Computed values

RuAg₂Zn₅ (Fmmm, orthorhombic) by PBEsol+DMFT -> highest long-lived on-site d-electron moment in the paramagnetic (PM) phase 0.132 μ_B, largest instantaneous d-electron local moment 1.309 μ_B
NaNiAsO₄ (R-3, rhombohedral), nitrogen replacing oxygen (3-fold site), 1 in 24 by PBEsol+DMFT -> highest long-lived on-site d-electron moment in the paramagnetic (PM) phase 1.871 μ_B, largest instantaneous d-electron local moment 1.906 μ_B
LaNiAs₂(100) (P4/nmm, tetragonal), 9.9 Å film by PBEsol+DMFT -> highest long-lived on-site d-electron moment in the paramagnetic (PM) phase 0.147 μ_B, largest instantaneous d-electron local moment 1.006 μ_B, mass enhancement factor 1.238
CoPt2Cu2 (R3m), (11-20) surface, 4.0 Å film by PBEsol+DMFT -> highest long-lived on-site d-electron moment in the paramagnetic (PM) phase 1.724 μ_B, largest instantaneous d-electron local moment 1.924 μ_B, mass enhancement factor 3.473
Co₃Ni₂ (R-3m, rhombohedral) by PBEsol+DMFT -> highest long-lived on-site d-electron moment in the paramagnetic (PM) phase 0.847 μ_B, largest instantaneous d-electron local moment 1.644 μ_B, mass enhancement factor 2.244
CoFe (Pm-3m, cubic) by PBEsol+DMFT -> highest long-lived on-site d-electron moment in the paramagnetic (PM) phase 2.302 μ_B, largest instantaneous d-electron local moment 2.611 μ_B
MnPt₂Se₆ (C2/m, monoclinic), ultrathin sheet, 2 layers by PBEsol+DMFT -> highest long-lived on-site d-electron moment in the paramagnetic (PM) phase 3.406 μ_B, largest instantaneous d-electron local moment 3.612 μ_B
Fe₃Co₂Pt(10-10) (P-3m1, trigonal), 3.5 Å film by PBEsol+DMFT -> highest long-lived on-site d-electron moment in the paramagnetic (PM) phase 2.834 μ_B, largest instantaneous d-electron local moment 2.957 μ_B